Simulation summary

We ran GGA-PBE on the (100) surface of HfZrO4 in Pmmn (3.6 Å film) and found that its average nearest-neighbour interatomic distance is 1.994 Å, its slab thickness d between the centres of the outermost atoms is 1.920 Å and its smallest interatomic separation is 1.990 Å.
When Ga substituting for Hg in CdHg2Te3 in C2 (1 in 8) is calculated with GGA-PBE, the substitution energy is 0.28 eV.
When ordered Mg0.5Cd0.5Te in R3m, no. 160 is calculated with GGA-PBE, the cell volume per atom is 35.3 Å³ per atom.
We ran SevenNet-0 (machine-learned potential) on the ordered Si0.5Ge0.5(11-20) surface in R-3m, no. 166 (hydrogen-terminated film, 4.0 Å thick) and found that its excess energy per unit surface area vs. the bulk and free H2 molecules is 0.071 J/m2.